Computed values

Compound & Space group & Method & Density of states within about 0.4 eV of the Fermi level [states/eV per atom] & Spin polarisation near the Fermi level [%] & Largest spin moment on one atom [μB] \\
\hline
O$_4$TiV & I4$_1$md & WC & 0.313 & 91.36 & 0.938 \\